First-principles data

monoclinic TiGe2O6 in C2 by DFT (PBE) => volume 16.2 Å³/atom
tetragonal La2FeAlO6 in P4/mmm by SevenNet-l3i5 (machine-learned potential) => shear modulus (Hill average) 90.36 GPa, Young's modulus (Hill average) 209.3 GPa, elastic constant C11 229.9 GPa, elastic constant C12 12.98 GPa, elastic constant C13 50.55 GPa, elastic constant C33 234.2 GPa
tetragonal Li4NH (lithium nitride hydride) in I41/a, +2% biaxial (100) strain at constant perpendicular cell length by PBE0@PBE => theoretical band gap 3.73 eV
monoclinic Mo4S7Se in Pm by HSE06@PBE => theoretical smallest direct gap 1.791 eV